Simulation summary

Formula	System	Functional	Remark	Quadrupole coupling C_Q of ¹⁷O [MHz]
InGaZnO4 with an amorphous structure	O atom (bonded to 1 In and 2 Ga; 3.72 Å from the defect) at an O vacancy (charge 0; the missing O was bonded to 1 In, 2 Ga and 1 Zn; nearest metals In at 1.6 Å, Zn at 2.0 Å, Ga at 2.3 Å, Ga at 2.5 Å and Ga at 2.8 Å)	LAK on r2SCAN geometries	such values missed their lab check; a learned potential made the glass	5.66